Computed values

Al3YN4 in Cm, No. 8, Au on the Al site, ordered alloy, Wyckoff position 2a, neighbors: 4 N, mean distance 1.96 Å, optimal growth conditions for incorporation on this site, element-referenced chemical potentials Au: -0.05 eV, Al: -2.23 eV | r2SCAN with HSE06 band edges (remark: the host itself is unstable; the chemical potentials are unsure; an unsure finite-size correction; not checked against measurements) | defect formation energy ΔHD,q (q = +4, EF = EV) 1.96 eV | defect formation energy ΔHD,q (q = +3, EF = EV) 2.22 eV | defect formation energy ΔHD,q (q = -4, EF = EV) 15.15 eV
diamond cubic silicon, interstitial F atom adjacent to Zn on a lattice site, overall spin moment 1 μB when the defect charge is 0, 0 μB when it is -1 | HSE06 (remark: such energies were too low in their lab check) | classical (Franck-Condon) emission energy for radiative electron capture at charge 0 0.50 eV | vertical absorption energy for exciting an electron from the defect at charge -1 to the conduction band 0.85 eV | vertical photoluminescence energy for hole capture at charge -1 0.29 eV | vertical optical transition energy for hole ionization at q = 0 0.64 eV
clean (110) surface of molybdenum, band of the C-H stretch of CH bonded to two C and Mo (the higher in wavenumber of 2 such; 2 modes per cell) at the reacting site after the step aniline → NHPh* + H* (aniline dissociates at a bond to H), 1.1 nm² supercell | r2SCAN+rVV10 (remark: such values missed their lab check in r2SCAN+rVV10; the product may have lower forms) | intensity-weighted mean harmonic frequency 3152 cm^-1 | anharmonic frequency (Morse estimate) 3021 cm^-1 | harmonic frequency of the deuterated isotopologue (D replacing H) 2327 cm^-1
amorphous Ru50Ti50 with one added Zr atom, inserted into the largest voids, then relaxed, average over sites | r²SCAN (remark: a learned potential made the glass) | Bader effective charge of Zr at its stable site, positive for electron loss 1.24 e | QTAIM atomic volume of Zr at the equilibrium position 14.4 Å3 | atomic magnetic moment of Zr at a local energy minimum 0 Bohr magnetons | equilibrium distance between Zr and the closest atom 2.62 Å
single F atom inserted into amorphous Ti42C17N41, one cell, ground-state site, nearby Ti at 2.06, 2.10 and 2.20 Å | r²SCAN (remark: a most stable site has a host atom moved to another place, and a lower one may have been missed; a learned potential made the glass) | Bader atomic charge q(F) -0.82 e | F partial volume (approx.) 1.0 Å3 | max. displacement u_max of the host atoms (reached by N) 4.49 Å
amorphous Al2O3 film with TiN(001) top and bottom electrodes and 5.2 × 10¹⁴ cm⁻² of extra oxygen, added Si atom (bonded to 5 O at 1.71 to 1.84 Å; 2.2 Å into the amorphous Al2O3 from the electrode's outer plane) at Si on Al's site (2.2 Å into the amorphous Al2O3 from the electrode's outer plane) in a stack | r2SCAN ΔSCF (remark: atoms' shifts narrowly missed their lab check; one small model of the interface; the stack has a lower, rebuilt form; the oxide's binding energies are probably too high) | Si 2p BE (vs. EF, calibrated to one measured line) 102.86 eV
amorphous InGaO_x (In/Ga = 1/1), O atom (bonded to 3 Ga; to 1 In and 2 Ga without the defect; 2.65 Å from the defect) at interstitial H (charge -1; as H on metal; nearest metals In at 1.7 Å, Ga at 2.7 Å, In at 2.8 Å, Ga at 2.8 Å and Ga at 3.4 Å) | r²SCAN (remark: not checked against measurements; a learned potential made the glass; usually not the lowest form at this charge; without the cell's charged background, about 0.2 eV higher per unit of positive charge; with the core hole its sign may differ) | initial-state oxygen 1s core-electron binding energy minus its mean value in the film without defects 0.06 eV | initial-state oxygen 1s core-electron binding energy minus that of the same atom without the defect -0.09 eV
cerium dioxide in Fm-3m, No. 225, cleavage along the (110) plane, fluorite structure, cleaved between atomic layers 1.92 Å apart, both surfaces terminated by Ce and O | r2SCAN+rVV10 on r2SCAN geometries (remark: not checked against measurements; may depend on the slab's thickness) | relaxed work of separation W_sep in the 1×1 surface cell (both surfaces combined) 2.87 J/m²
o-hafnia in Pca2_1, No. 29, O interstitial adjacent to Zr on the Hf site, charge 0, at a 3-fold site of O, C1 symmetry, local vibrational mode: the only one, mainly a stretch of O-O | HSE06 at r2SCAN's lattice (remark: its lab check passed, but had no case like this) | vibrational frequency in the harmonic approximation 1054 cm^-1
6-atom Pd nucleus on an Ag(111) substrate | r2SCAN+rVV10 (remark: this method missed its lab check; reactions weren't searched for, so a lower one may exist) | relative energy of the surface-bond-cleaving geometry versus the lowest-lying intact geometry -0.55 eV
3C-silicon carbide, Mo on the Si site, 3C polytype, charge +1, spin 1/2, about D2d symmetry, nucleus: Mo with 4 C at 1.98 Å, part of the defect and with the most spin | r2SCAN on HSE06 geometries (remark: not checked against measurements) | ⁹⁵Mo nuclear quadrupole coupling constant -4.93 MHz
amorphous InGaZnO4 (cooled at 270 K/ps), Ga atom (bonded to 5 O; to 4 O without the defect; 3.47 Å from the defect) at interstitial H (charge +1; as a hydroxyl; nearest metals Ga at 2.4 Å, Zn at 2.5 Å, Ga at 3.2 Å, Ga at 3.3 Å and In at 3.4 Å) | r²SCAN (remark: such values missed their lab check; a learned potential made the glass) | C_Q (e²qQ/h) of ⁷¹Ga -6.2 MHz | EFG asymmetry parameter η 0.65
amorphous GaZnO_x (Ga/Zn = 1/1), O atom (bonded to 1 Ga and 2 Zn at 1.84 to 1.92 Å), quenched structure 4, no defects | r2SCAN with semicore states (remark: such values missed their lab check; a learned potential made the glass) | ¹⁷O quadrupolar coupling constant C_Q 4.97 MHz
zincblende Si0.5Ge0.5, Ni on the Si site, an ordered alloy, charge -1, spin 1/2, about Cs symmetry, nucleus: Si with 4 Ge at 2.40 to 2.42 Å, 3.74 Å from the atom with the most spin, mean of 2 alike | HSE06 (remark: not the lowest state that a search found; not HSE06's ground state; the isotropic part lacks core polarization) | isotropic hyperfine constant a(²⁹Si) -19.2 MHz | b(²⁹Si) (A∥ = a + 2b) -1.76 MHz
amorphous Ga-Zn oxide (Ga:Zn = 2:1), O atom (bonded to 2 Ga and 1 Zn; 2.95 Å from the defect) at an O vacancy (charge +2; the missing O was bonded to 2 Ga and 1 Zn; nearest metals Zn at 2.6 Å, Zn at 3.0 Å, Ga at 3.1 Å, Ga at 3.2 Å and Ga at 3.6 Å) | LAK on r2SCAN geometries (remark: such values missed their lab check; a learned potential made the glass) | ¹⁷O quadrupolar coupling constant C_Q -5.67 MHz
dissociation of RhH(PF3)4* into RhH(PF3)3* and PF3* on the Rh(111) surface precovered with PF3 at 1.9 nm⁻², 1.57 nm² surface supercell | harmonic transition-state theory on r2SCAN+rVV10//rev-vdW-DF2 (remark: the same calculation in rev-vdW-DF2 missed its lab check on clean surfaces' barriers; the slab's lower magnetic state isn't used; may be too fast, as any rise to the separated fragments isn't counted) | log10 of the forward rate constant in s⁻¹ at 200 °C 12.0 | log10 of the forward rate constant in s⁻¹ at 300 °C 12.1 | log10 of the forward rate constant in s⁻¹ at 400 °C 12.1 | common logarithm of the reaction probability per surface collision from the gas phase at 300 °C, layer blocking not included 0.0
β-Ga2O3 (C2/m) with substitutional Lu_Ga at a concentration of 1.6×10²¹ cm⁻³ (4.17% of Ga sites), neutral dopant in a periodic supercell, site coordinated by 6 O, undoped r2SCAN lattice parameters, Cs site symmetry, without SOC | LAK on r2SCAN geometries (remark: not checked against measurements) | calculated undoped host band gap 3.243 eV | calculated HOMO–LUMO gap of the doped supercell over the sampled k-points 3.398 eV
Al(N(CH3)2)2Br adsorbed at the Al termination of D0₂₃ ZrAl3(110) | r2SCAN+rVV10//rev-vdW-DF2 (remark: the same calculation in rev-vdW-DF2 missed its lab check) | chemisorption or physisorption energy (negative if bound) -3.22 eV | ΔE_form, energy zero set by solid Al and HBr, CH4, NH3 and H2 gases -0.58 eV
amorphous Si3N4 slab bearing 4.3 NH2 and 4.3 NH per square nanometer of surface, etch step (*N)SiF3 + HF(g) → *NH + SiF4(g) (HF breaking the last Si-N back bond; once the site has reacted with 2 HF), initial d(Si-F) = 1.57, 1.58, 1.59 Å and d(Si-N) = 1.68 Å at the reacting Si, 1.68 Å bond broken, cell area 1.16 nm² | transition-state theory on r2SCAN+rVV10 (remark: this method missed its lab check on barriers; a higher saddle may lie on the way; its edge-sharing tetrahedra may be unusually reactive; one patch of a glass that a learned potential made; one site of one small amorphous model; the reference surface relaxed to a lower form; the surface is metastable, as it has a lower form) | log10 of the reaction rate per free site in s⁻¹ from the gas phase at 1 Torr and 250 °C -5.9 | log10 of the reaction rate per free site in s⁻¹ from the gas phase at 1 Torr and 600 °C -2.5 | log10 of the rate constant in s⁻¹ for reaction from the adsorbed state at 25 °C -16.1 | log10 of the rate constant in s⁻¹ for reaction from the adsorbed state at 250 °C -3.9 | log10 of the rate constant in s⁻¹ for reaction from the adsorbed state at 600 °C 2.6
single H atom inserted into amorphous Ti47N33O20, one cell, ground-state site, nearby Ti at 1.84, 1.92, 1.95 and 2.19 Å | r²SCAN (remark: a learned potential made the glass) | Bader atomic charge q(H) -0.65 e | H partial volume (approx.) 0.8 Å3 | max. displacement u_max of the host atoms (reached by N) 0.10 Å
amorphous In-Ga-Zn oxide (In:Ga:Zn = 1:1:4), O atom (bonded to 1 Ga and 3 Zn; 2.76 Å from the defect) at an O vacancy (charge +2; the missing O was bonded to 1 Ga and 2 Zn; nearest metals Zn at 2.1 Å, Zn at 2.3 Å, Ga at 2.9 Å, Zn at 3.1 Å and Zn at 3.2 Å) | r²SCAN (remark: such values missed their lab check; a learned potential made the glass) | ¹⁷O quadrupolar coupling constant C_Q 3.82 MHz | EFG asymmetry parameter η 0.30
exchange reaction SiHI2CH2CH3(g) + Zn(C2H5)2(g) → SiI2(CH2CH3)2(g) + ZnH(C2H5)(g) | r2SCAN-D4//ωB97X-D3(BJ) (remark: not checked against measurements) | enthalpy barrier at 298 K with respect to the free reactants on the singlet potential energy surface 92.0 kJ/mol
adsorbate-free Ge(100) with buckled Ge-Ge dimers in a p(2×2) arrangement, surface Ge atom (bonded to 3 Ge, and to Cl of the adsorbate; 0.6 Å below the adsorbate-free surface's top heavy atom; one of 2 alike) beside the adsorbed product of the step TiCl4 → TiCl3* + Cl*, surface coverage 0.78 nm⁻² | HSE06 ΔSCF on r2SCAN+rVV10 geometries (remark: its lab check passed, but had no case like this; a 3p hole stands in for the 3d one; the product may have lower forms) | Ge 3d5/2 core-level binding energy (CLBE, from the surface's pre-adsorption vacuum level, aligned to one measured peak) 34.29 eV | Ge 3d5/2 core-level shift with respect to the substrate line 0.47 eV
a free-standing (112) film of 8 cation layers cut from tetragonal (P42/nmc) Hf0.5Zr0.5O2, indexed on a 3.6 × 3.6 × 5.2 Å cell, Hf and Zr in alternate planes, with 1 HCl taken up on each face per 37 Å² cell | one-shot HSE06 on r2SCAN+rVV10 orbitals and geometries (remark: this method missed its lab check; it may have no barrier to the lower form; sensitive to the arrangement of H; only metastable; the k-mesh can miss a band edge) | ionisation potential from the bulk valence band maximum at the higher-vacuum-level face 9.66 eV | bulk-based ionization potential (IP) of the surface with lower E_vac 9.52 eV